a-Al$_2$O$_3$/a-InGaZnO$_4$ stack, Al atom (bonded to 4 O at 1.74 to 1.79 Å; 2.2 Å from the defect's centre; 0.1 Å into the amorphous InGaZnO4 from the interface) at an O vacancy (charge 0; 0.2 Å into the amorphous InGaZnO4 from the interface) in a stack
functional: HSE06 ΔSCF
remark: atoms' shifts narrowly missed their lab check; one small model of the interface; the frozen core made Al's shifts 12% off in test molecules
Al 2p chemical shift relative to the same atom in the absence of the defect: 0.10 eV

TaN(001)/a-Al$_2$O$_3$/TaN(001) stack with 4.8 extra O atoms per nm², Al atom (bonded to 5 O at 1.75 to 1.99 Å; bonded to the added O; 3.8 Å into the amorphous Al2O3 from the electrode's outer plane) at interstitial O (2.0 Å into the amorphous Al2O3 from the electrode's outer plane) in a stack
functional: LAK ΔSCF on r2SCAN geometries
remark: atoms' shifts narrowly missed their lab check; one small model of the interface; the stack has a lower, rebuilt form; includes a wider rearrangement of the stack; atoms move off their sites; the frozen core made Al's shifts 12% off in test molecules
Al 2p chemical shift relative to the same atom in the absence of the defect: -0.75 eV